{"formula": "non-crystalline InGaZnO4", "case": "O atom (of a hydroxyl; neighbours Zn at 1.99 Å (which has 4 O), In at 2.18 Å (6 O), Zn at 2.31 Å (5 O); H at 0.978 Å; 0.98 Å from the defect) at interstitial H (charge +1; as a hydroxyl; nearest metals Zn at 2.3 Å, In at 2.5 Å, Zn at 2.6 Å, Ga at 2.6 Å and Zn at 2.8 Å)", "xc": "HSE06 on r2SCAN geometries", "remark": "such values missed their lab check; a learned potential made the glass", "¹⁷O quadrupole coupling C_Q (eQV_zz/h) [MHz]": -6.32, "quadrupole asymmetry parameter η": 0.80}